Task: estimate the ωB97X-D3(BJ) result for the transition state of the gas-phase reaction MoOCl4 + Si(OCH3)(OSiH3)3 → MoO(OSi(OSiH3)3)Cl3 + CH3Cl (singlet path; second reactant: a molecular model of a methoxy group; surface modeled: silica).
Answer: C-Cl distance (forming bond) 2.54 Å and C-Cl Mayer bond order (forming bond) 0.40

Task: estimate the ωB97X-D3(BJ) result for the gas-phase association complex of MoCl$_{5}$ and Si(OCH$_{3}$)(OSiH$_{3}$)$_{3}$ preceding formation of Mo(OSi(OSiH$_{3}$)$_{3}$)Cl$_{4}$ with loss of CH$_{3}$Cl (doublet; second reactant: a molecular model of a methoxy group; surface modeled: silica).
Answer: C-Cl distance (bond that the reaction forms) 3.23 Å and C-Cl Mayer bond order (bond that the reaction forms) 0.00

Task: estimate the ωB97X-D3(BJ) result for gaseous CClBrI2 (name: bromochlorodiiodomethane).
Answer: C-Cl distance 1.755 Å, C-Br distance 1.924 Å, C-I distance (center to ligand) 2.124 Å, Br-C-Cl angle 109 degrees, Br-C-I angle 109 degrees and Cl-C-I angle 110 degrees

Task: estimate the ωB97X-D3(BJ) result for the gas-phase abstraction SiH2Cl2 + CH3 → SiH2Cl + CH3Cl.
Answer: C-Cl distance (new bond in the second product) 1.77 Å, C-Cl Mayer bond order (new bond in the second product) 0.97 and Hirshfeld charge on the C in the second product -0.08 e

Task: estimate the ωB97X-D3(BJ) result for the TS structure for the gas-phase reaction between MoCl$_{5}$ and Si(OCH$_{3}$)(OSiH$_{3}$)$_{3}$ forming Mo(OSi(OSiH$_{3}$)$_{3}$)Cl$_{4}$ with loss of CH$_{3}$Cl (doublet path; second reactant: a molecular model of a methoxy group; surface modeled: silica).
Answer: C-Cl distance (forming bond) 2.57 Å and C-Cl Mayer bond order (forming bond) 0.35

Task: estimate the ωB97X-D3(BJ) result for gaseous CCl2Br (name: bromodichloromethyl radical).
Answer: C-Cl distance (center to ligand) 1.697 Å, C-Br distance 1.860 Å, Br-C-Cl angle 118 degrees and Cl-C-Cl angle 117 degrees

Q: What does ωB97X-D3(BJ) give for gaseous CClBr (name: bromochloromethylene)?
A: The C-Cl distance is 1.696 Å, the C-Br distance is 1.878 Å and the Br-C-Cl angle is 109 degrees.

Task: estimate the ωB97X-D3(BJ) result for gaseous CClBr⁻ (doublet, anion of: bromochloromethylene).
Answer: C-Cl distance 1.839 Å, C-Br distance 2.056 Å and Br-C-Cl angle 104 degrees